Calculated properties

1. Cd4BeTe5 (I-4), Li_Cd center: a hydrogen-like model (on r²SCAN+rVV10's band mass) (remark: a hydrogen-like estimate) acceptor ionization energy 0.06 eV, depth of the defect's deepest level from the nearer band edge 0.06 eV
2. BiGa2S4 (P4/nnc): r2SCAN magnetization M 0.0 μB/atom